In experiments on Fe2Si2O6 (ferrosilite, Pbca), the formation enthalpy is -2388.8 kJ/mol (298 K). ferrous metasilicate (FeSiO3) (space group C2/c) was studied in r2SCAN+U, where its formation energy equals -2.48 eV per atom.
YNiSn (space group Pnma) was studied in DFT-r2SCAN, where its formation energy equals -0.71 eV per atom.
TiTaSe4 (space group P2/m) was studied in optB86b-vdW, where its formation energy equals -0.98 eV per atom.
Within DFT-r2SCAN, AgPd5Se8 (space group F-43m) is found to have a formation energy of -0.29 eV per atom.
Within r2SCAN+rVV10, AgIn31Sn16S16 (space group P2) is found to have a formation energy of -0.27 eV per atom.
Within DFT-r2SCAN, Ca2NdSbO6 (space group P2_1/c) is found to have a formation energy of -2.85 eV per atom.
Experimentally, ThSiO4 (P21/c) has a formation enthalpy of -2110.8 kJ/mol (huttonite, 298.15 K). ThSiO4 (space group P21/c) was studied in DFT-HSE06, where its formation energy equals -3.47 eV per atom.
Ca3FeAlSi3O12 (space group Ia-3) was studied in r2SCAN+U, where its formation energy equals -3.18 eV per atom.
Within DFT-r2SCAN, PaVO5 (space group C2/c) is found to have a formation energy of -3.18 eV per atom.
SrMnHf7O16 (space group P1) was studied in PBE0, where its formation energy equals -3.44 eV per atom.
Within r2SCAN+rVV10, HgInGaS4 (space group I-4) is found to have a formation energy of -0.64 eV per atom.
Within r2SCAN+rVV10, MgAl(HPO4)(PO4)·2H2O (space group P2_1) is found to have a formation energy of -2.16 eV per atom.
La3Nd2Sn4 (space group P2_1/c) was studied in r2SCAN+rVV10, where its formation energy equals -0.95 eV per atom.
PrVO4 (space group I41/amd) was studied in DFT-r2SCAN, where its formation energy equals -3.23 eV per atom.
Sr2ZnGe2O7 (space group P-42_1m) was studied in DFT-HSE06, where its formation energy equals -2.27 eV per atom.
Ba2Ho(BO3)2Cl (space group P21/m) was studied in r2SCAN+rVV10, where its formation energy equals -3.25 eV per atom.